Relaxed structures from a DFT study of Ca on Al's site next to Si on Al's site in Al2O3 (R-3c)

They can include metastable forms, forms that only their symmetry keeps from distorting, and reference structures, such as a clean host or a free molecule. Many lattices were held, and may come from another functional. Learned potentials proposed many of the starting structures, and made any amorphous part.

A supercell with the defect (74 Al, 1 Ca, 114 O and 1 Si atoms, charge +2, net moment 2 μB), relaxed in HSE06:
190
Lattice="4.7596 10.9917 -4.3321 7.1393 -9.6178 -4.3321 -11.8989 -1.374 -4.3321" pbc="T T T"
Al 0.015 0.012 -11.069
Al -2.325 1.438 -10.653
Al -0.001 -2.744 -10.557
Al 2.392 1.385 -10.584
O -3.227 0.004 -9.858
O 4.026 -1.232 -9.757
O 6.213 -0.014 -9.766
O -0.717 1.268 -9.759
O 1.648 2.867 -9.77
O -3.111 -5.374 -9.725
O -0.922 -4.117 -9.728
O 1.652 -2.868 -9.748
O -3.11 -2.843 -9.742
O -0.74 -1.256 -9.742
O 1.463 0.006 -9.75
O 4.064 1.354 -9.699
O -3.042 2.881 -9.748
O -0.899 4.133 -9.746
O -3.105 5.379 -9.742
Al -4.768 -5.498 -8.906
Al 0.011 -5.499 -8.902
Al 2.377 -1.375 -8.902
Al 7.137 -1.376 -8.912
Al 0.009 2.746 -8.908
Al -4.628 2.788 -8.857
Al -2.377 6.863 -8.902
Al -2.338 -1.43 -8.841
Si 4.759 2.748 -8.798
Al -4.754 -8.242 -8.436
Al -2.378 -4.151 -8.404
Al 2.386 -4.117 -8.42
Al 0.009 0.006 -8.418
Al 4.759 -0.014 -8.434
Al 9.53 -0.009 -8.441
Al -2.33 4.134 -8.422
Al 2.364 4.114 -8.446
Al -4.739 8.252 -8.405
Al -4.778 -0.043 -8.305
O 5.523 1.503 -7.685
O -6.213 2.672 -7.665
O 3.316 2.734 -7.676
O 5.48 4.037 -7.695
O -3.83 -9.613 -7.59
O -1.647 -8.357 -7.586
O -6.405 -8.339 -7.602
O -4.032 -6.76 -7.595
O 0.735 -6.766 -7.59
O -6.21 -5.494 -7.581
O -1.445 -5.524 -7.565
O 3.304 -5.495 -7.597
O -4.027 -4.237 -7.574
O 0.733 -4.248 -7.591
O 5.477 -4.231 -7.579
O -1.652 -2.658 -7.565
O -6.412 -2.641 -7.586
O 3.107 -2.638 -7.588
O 7.861 -2.628 -7.571
O -3.825 -1.384 -7.583
O 0.913 -1.386 -7.595
O 5.679 -1.365 -7.575
O 10.457 -1.379 -7.585
O -6.444 -0.094 -7.618
O -1.65 -0.125 -7.579
O 3.105 -0.126 -7.6
O 7.882 -0.126 -7.604
O 0.74 1.49 -7.588
O 10.258 1.485 -7.591
O -1.442 2.747 -7.577
O 8.078 2.756 -7.623
O -4.01 4.002 -7.576
O 0.733 4.014 -7.585
O -6.402 5.607 -7.585
O -1.651 5.611 -7.578
O 3.095 5.608 -7.622
O -3.836 6.868 -7.571
O 0.906 6.857 -7.596
O -6.398 8.132 -7.563
O -1.65 8.126 -7.59
O -4.015 9.744 -7.558
O -3.994 1.468 -7.521
Al 4.767 5.529 -6.854
Al -2.395 -6.89 -6.762
Al 2.38 -6.85 -6.767
Al 7.165 1.347 -6.842
Al 2.394 1.351 -6.752
Al -2.357 9.607 -6.754
Al -7.126 -6.849 -6.742
Al -4.767 -2.768 -6.731
Al 0.01 -2.764 -6.741
Al 4.748 -2.751 -6.736
Al 9.507 -2.726 -6.716
Al -7.159 1.359 -6.711
Al -2.344 1.371 -6.712
Al -4.74 5.495 -6.724
Al -0.019 5.487 -6.735
Al 2.361 -9.621 -6.256
Al -4.746 -5.498 -6.262
Al 0.014 -5.517 -6.258
Al 4.763 -5.501 -6.262
Al 2.364 -1.373 -6.255
Al 7.127 -1.377 -6.252
Al 0.017 2.748 -6.26
Al -2.387 6.879 -6.255
Al 2.304 6.871 -6.311
Al 7.15 6.852 -6.258
Al -7.168 -1.397 -6.248
Al -2.376 -1.38 -6.22
Al -4.728 2.719 -6.222
Al -9.519 2.772 -6.234
Ca 4.814 2.806 -5.87
O 4 6.783 -5.508
O 4.023 -9.736 -5.425
O 1.556 -8.152 -5.376
O 6.416 -8.138 -5.42
O -0.851 -6.948 -5.377
O 3.818 -6.888 -5.439
O -3.078 -5.625 -5.438
O 1.671 -5.603 -5.442
O 6.413 -5.613 -5.42
O -5.487 -4.015 -5.418
O -0.719 -4.031 -5.421
O 4.035 -4.032 -5.413
O -8.069 -2.764 -5.394
O -3.308 -2.755 -5.417
O 1.453 -2.755 -5.422
O 6.215 -2.749 -5.411
O -10.252 -1.501 -5.394
O -5.496 -1.484 -5.437
O -0.739 -1.505 -5.406
O 4.016 -1.538 -5.411
O -7.874 0.11 -5.422
O -3.104 0.104 -5.396
O 1.572 0.08 -5.43
O 6.409 0.137 -5.427
O 3.696 1.138 -5.383
O -10.428 1.375 -5.433
O -5.685 1.362 -5.419
O -0.92 1.377 -5.412
O 6.879 2.547 -5.36
O -7.859 2.633 -5.426
O -3.099 2.632 -5.391
O 1.691 2.665 -5.44
O -5.493 4.214 -5.446
O -0.728 4.231 -5.413
O 3.867 4.663 -5.368
O 6.213 5.436 -5.433
O -3.304 5.496 -5.417
O 1.408 5.53 -5.408
O -0.751 6.767 -5.409
O 6.401 8.327 -5.405
O 1.645 8.352 -5.428
O 3.839 9.6 -5.411
Al 4.762 -8.25 -4.607
Al -2.374 -4.131 -4.602
Al 2.387 -4.116 -4.587
Al 4.734 -0.077 -4.568
Al -9.525 -0.002 -4.573
Al -4.761 -0.013 -4.568
Al -0.023 -0.009 -4.572
Al -2.376 4.122 -4.571
Al 2.273 4.175 -4.521
Al 4.79 8.293 -4.518
Al 2.401 -6.853 -4.126
Al -4.764 -2.755 -4.097
Al 4.754 -2.771 -4.091
Al 0 -2.739 -4.103
Al 2.365 1.32 -4.099
Al -7.138 1.367 -4.081
Al -2.385 1.376 -4.073
Al -0.036 5.524 -4.085
Al 4.797 5.494 -3.982
O 0.933 -4.112 -3.267
O -1.657 -2.868 -3.256
O -4.04 -1.268 -3.258
O -6.22 -0.006 -3.253
O 3.139 2.881 -3.325
O 3.111 -5.391 -3.249
O 3.108 -2.875 -3.24
O 0.719 -1.271 -3.235
O -1.461 -0.003 -3.243
O 3.288 -0.034 -3.202
O -4.049 1.259 -3.23
O 0.73 1.263 -3.249
O -1.65 2.859 -3.242
O 0.91 4.142 -3.238
O 3.109 5.413 -3.189
Al -2.391 -1.376 -2.418
Al 2.366 -1.399 -2.392
Al 0 2.744 -2.408
Al 0.007 -0.007 -1.927
